Calculated properties

At the r2SCAN meta-GGA level, Fe8Sn in R-3, #148 shows a magnetic moment per atom of 2.32 μB/atom.